Task: estimate the DFT (r2SCAN) result for Al4ThC4 [No. 87].
Answer: bulk modulus 172 GPa